Calculated properties

Al2Au10Ca (Fmmm, no. 69)
functional: r²SCAN
ε′(633 nm): -16
imaginary permittivity ε″ at 633 nm: 16